Computed values

| Formula | Space group | System | Method | Remark | Result |
|---|---|---|---|---|---|
| AlN(10-10), with one F on each top Al and one H on each top N | - | recoil ejection of AlF from the surface, kick along the outward normal to the group AlF as a whole, which has 3 Al-N bonds to the surface and whose Al lies 1.56 Å below the highest atom, 0.93 nm² cell at 0 K, one trajectory after a recoil of 14.74 eV | r2SCAN molecular dynamics | - | m(AlF) within the atomic spheres at t = 6.91 fs 0.00 μ_B; m(AlF) within the atomic spheres at t = 14.17 fs 0.00 μ_B; m(AlF) within the atomic spheres at t = 22.4 fs 0.00 μ_B; m(AlF) within the atomic spheres at t = 32.9 fs 0.00 μ_B; m(AlF) within the atomic spheres at t = 46.4 fs 0.16 μ_B; m(AlF) within the atomic spheres at t = 62.9 fs 0.24 μ_B |
| heavily doped InGaZnO₄ (R3m) in which 1.4×10²¹ lutetium atoms per cm³ replace 11.1% of the zinc atoms | - | crystal with Ga and Zn in separate layers, periodic array of neutral dopants, at the undoped r2SCAN lattice, no spin-orbit coupling | r2SCAN | not checked against measurements | EF relative to the CB edge (undoped host, rigid bands, equal number of added electrons) 1.338 eV; density of states at the Fermi energy for a rigid-band model of the pristine host with equal electron density 2.1e+21 per eV per cm³ |
| cleavage of CCCC(CF)O* into CCCC(C)O* and F* on Al/Cu-terminated η2-CuAl(001) (setting with b shortest and a longest) | - | - | rev-vdW-DF2 | - | C-F bond length in the transition state (breaking bond) 1.94 Å; magnitude of the imaginary frequency at the transition state in the rigid-slab approximation 199 1/cm; q_ads(TS), net Bader charge -3.65 e; zero-point energy contribution to the forward activation barrier -0.06 eV |
| surface-fluorinated β-Ga₂O₃(010), 11.6 F nm⁻² | - | ligand transfer F* + AlCl(CH3)2 → Cl* + AlF(CH3)2, which hands Cl to a top Ga atom (originally bonded to 3 F and 2 O), 1.37 nm² cell | HSE06-D3(BJ)//r2SCAN+rVV10 | not checked against measurements; the ligand ends on another atom; the surface is metastable, as it has a lower form | energy of reaction between the separated reactants and the separated products -0.59 eV; desorption energy (E_des) of the gas-phase product 1.57 eV |
| α-cristobalite SiO2(101) with 4.9 single silanols per nm² | - | band of the torsion of OH bonded to Si (mixed with the torsion of OH bonded to B; one mode per cell) at the reacting site before the step B-O-H* + HfCl4 → B-O-HfCl3* + HCl (earlier: BCl3 binds at O-H and loses Cl as HCl, then H2O replaces the grafted group's Cl with OH, releasing HCl (twice)), 1.6 nm² cell | PBEsol | such values missed their lab check in r2SCAN+rVV10 | harmonic normal-mode frequency 573 1/cm |
| cubic Y2O3 | Ia-3 | Bi on Y's site, charge +1, spin 1/2, on the Y site with 6 O at a mean 2.28 Å, about S6 symmetry, nucleus: Bi with 6 O at 2.25 to 2.26 Å, part of the defect and with the most spin | r2SCAN on HSE06 geometries | this charge is never the stable one; the isotropic part lacks core polarization | A_iso(²⁰⁹Bi) 25650 MHz; anisotropic ²⁰⁹Bi hyperfine constant b (A∥ = a + 2b) 2.91 MHz |
| 4H-carborundum | - | Sc(Si)-P(Si) pair, 4H polytype, charge 0, on the Si site with 4 C at 1.88 to 1.89 Å, atom: P with 4 C at 1.75 to 1.83 Å, part of the defect | r2SCAN | - | ground-state Bader charge of P 2.41 e |
| H-transfer step from adsorbed CH₃C(CH₂)OH to the Ir(100) surface, CH₃C(CH₂)OH* → CH₃C(CH)OH* + H* | - | - | RPBE//rev-vdW-DF2 | - | energy barrier for the surface reaction from the adsorbed initial state 0.41 eV; ETS relative to the gas-phase reactant -0.20 eV |